Calculated properties

[HSE06 hybrid DFT] In4AlP2Sb3 in Cm: heat of formation = -0.26 eV/atom
[HSE06+D3] Br4 H4 O1 S3 Zr4 in R3m, #160: computed VBM–CBM gap = 3.17 eV
[PET-OMAD-S (machine-learned potential)] Ag5 Ir1 Sc6 in Cmmm, #65: isotropic shear modulus μ (Hill approximation) = 36.81 GPa, Young's modulus (Voigt–Reuss–Hill average) = 97.81 GPa, isotropic Poisson ratio (VRH) = 0.329, speed of sound (longitudinal, polycrystalline) = 4.412 km s⁻¹, transverse sound velocity vt of the polycrystalline aggregate = 2.229 km s⁻¹, Debye temperature from elastic wave velocities = 280.3 K
[HSE06 hybrid DFT] Lu1 O6 Sc2 Y1 in R3, #146, V_{Sc}⁰ defect (site 2 of 2), supercell size: 40 atoms: computed width of the largest electronic gap close to EF = 3.896 eV, computed energy gap between occupied and unoccupied states = 1.944 eV, net magnetic moment of the simulation cell (spin only) = 3 μ_B, maximum local spin moment = 0.700 μ_B
[r2SCAN meta-GGA] Ti4GaGe7 in C2, Si substituting for Ge (site 1 of 5), 1 in 28: lattice constant a = 5.176 Å, lattice constant b = 5.175 Å, unit-cell parameter c = 14.47 Å, average distance from the impurity site to the 12 nearest atoms = 2.836 Å, per-atom volume change ΔV/V0 = -0.319 %
[DFT (PBEsol)] Co1 Ge1 Mg1 Ru1 in F-43m, #216: V/N = 12.8 A^3/atom
[r2SCAN meta-GGA] Al2 Co2 Ir1 Rh1 Ti2 in P-4m2, #115, Nb_{Ti} defect, substitution level 1/8: near-Fermi-level density of states (DOS, window half-width ≈ 0.4 eV) = 0.320 states/eV per atom, spin polarization P close to the Fermi level = 96.52 %, net magnetic moment of the simulation cell (spin only) = 9 μ_B, maximum local spin moment = 1.354 μ_B
[SevenNet-l3i5 (machine-learned potential)] Bi2 Pd4 Sb2 Sr3 in P-3m1, #164: compression modulus = 55 GPa
[optB86b-vdW] Pd3V2S8, sheet: electron affinity = 5.19 eV
[r2SCAN meta-GGA] Co1 Ni2, (001)-oriented film, t_film ≈ 12 Å, surface ∥ parent {111}_cubic, outermost Ni → Fe: computed VBM–CBM gap = 0.00 eV
[HSE06 hybrid DFT] YIr3Al2 in P6/mmm: V/N = 16.7 A^3/atom
[HSE06 hybrid DFT] CaAuZn3 in I4mm: near-Fermi-level density of states (DOS, window half-width ≈ 0.2 eV) = 0.394 states/eV per atom
[r2SCAN meta-GGA] ordered Cd0.5Hg0.5Se in P3m1, #156, V_{Hg}⁰ defect (site 2 of 3), pure-element reservoirs, 36-atom supercell: defect formation enthalpy ΔHf = 2.52 eV
[DFT (PBEsol)] C2 Hf4 In1 Zn1 in P-6m2, #187, (11-20) facet, 6.5-Å-thick slab: surface formation energy = 2.22 J/m2
[BEEF-vdW] Ni2 Se1 Y2 in R-3m, #166, (10-11) facet, 13.4-Å-thick slab (remark: doubtful: it includes the strain energy of another functional's geometry): surface formation energy = 1.38 J/m2
[HISS] Au3 In4 Sb2 in P3m1, #156 (remark: doubtful): near-Fermi-level density of states (DOS, window half-width ≈ 0.4 eV) = 0.267 states/eV per atom